First-principles data

Q: What does SevenNet-0 (machine-learned potential) give for SrIrAlO₆ [P-31c, #163]?
A: The volume per atom is 13.5 Å³/atom.

Task: estimate the r2SCAN+D3(BJ) result for KCuBi₂O₂S₂ [P-4m2, #115].
Answer: calculated E_gap 1.13 eV

Q: What does DFT-LDA give for C₆F₈O₄ [P-1, #2] (+3% uniaxial strain parallel to [100])?
A: The calculated smallest direct gap is 3.096 eV.

Task: estimate the HSE result for SrGe₃Te₄ [Pm, #6].
Answer: mean Sr-site bond distance (CN = 8) 3.390 Å